{"formula": "m-hafnium oxide", "case": "substitutional palladium impurity at the hafnium site, charge -1, spin 1/2, about C1 symmetry, nucleus: Pd with 6 O at 1.97 to 2.24 Å, part of the defect and with the most spin", "xc": "PBEsol on HSE06 geometries", "site spin magnetisation (Voronoi-cell integration) [electrons]": 0.581}